First-principles data

Task: estimate the HSE06 result for TaWIr6 in P4/mmm.
Answer: computed band-gap energy 0.0 eV

Q: What does MACE-MPA-0 (machine-learned potential) give for AuBiOSe in Cmme (remark: without LO-TO splitting)?
A: The highest optical phonon frequency at Γ is 390 1/cm.

Q: What does PBEsol give for Ag2HgSnSe2S2 in C2?
A: The cell volume per atom is 26 Å³/atom.

Task: estimate the r2SCAN result for AgZn3 in I4/mmm (on the lattice of PdZn3).
Answer: mean nearest-neighbor separation 2.618 Å and average of the 12 shortest interatomic distances from the Ag site 2.701 Å

Q: What does PET-OMat-S (machine-learned potential) give for Ti3NbRu4 in P4/mmm (remark: without LO-TO splitting)?
A: The highest optical phonon frequency at Γ is 351 1/cm.

Task: estimate the PET-OMat-S (machine-learned potential) result for L12 VPt3.
Answer: lowest optical-branch frequency at the BZ center (negative for an imaginary mode) 104.5 1/cm

Task: estimate the r2SCAN result for tetragonal copper nitroprusside (FeCuC5N6O).
Answer: maximum spin magnetic moment on a single atom 0.732 Bohr magnetons

Task: estimate the r²SCAN+D3(BJ)-ATM+SOC result for Ca4TeSIBr in P2/m.
Answer: cell volume per atom 28 Å³/atom